{"compound": "Sb6STe8", "system": "neutral Te vacancy (site 2 of 3) in a sheet, 30-atom cell, from the pure elements", "method": "HSE06", "remark": "doubtful: it includes the strain energy of another functional's geometry", "defect formation energy [eV]": 1.04}